Bi2 Ni1 Zn1 (space group P-3m1) | vdW-DF-C09 | lowest Γ-point phonon frequency excluding acoustic modes (imaginary reported as negative) 84.04 cm^-1
ordered Si₀.₅Ge₀.₅ (space group Cm), -1.6% biaxial strain parallel to (010) | GFN1-xTB (tight binding) | lowest Γ-point phonon frequency excluding acoustic modes (imaginary reported as negative) 73.46 cm^-1